DFT-HSE06 gives Se substituting for Br (site 2 of 3) in a sheet of AuAlClBr3 (1 in 18) (remark: doubtful) an ionization energy of 7.52 eV.